With DFT-PBEsol, we obtain for trigonal BeCdHgTe3 in #156 a mean electron mass of 0.05 m_e. With DFT-PBEsol, we obtain for cubic NaBaCoH6 in #216 (strained +1.12% in shear between [110] and [001]) (remark: doubtful) a mean electron mass of 0.93 m_e. With DFT-r2SCAN, we obtain for Al5N3As2 in C2 a mean electron mass of 0.30 m_e. Calculations on monoclinic C7H8N4Se in #4 with rev-vdW-DF2 (remark: doubtful) yield a mean electron mass of 5.22 m_e.